DFT results

1. Ca2Ti2S5O (space group Fmm2): r2SCAN+D3(BJ) (remark: doubtful: it includes the strain energy of another functional's geometry) CaTiO3–CaTiS3 mixing energy (I4/mcm endmembers as reference) 55.11 meV atom⁻¹